Calculated properties

amorphous InGaZnO4 of low density (4.75 g/cm³), Ga atom (bonded to 4 O at 1.81 to 1.88 Å) (the higher in coupling of 2 such), defect-free, quenched sample 1 by r2SCAN with semicore states (remark: such values missed their lab check; a learned potential made the glass) → ⁷¹Ga quadrupole coupling constant (C_Q) 18.3 MHz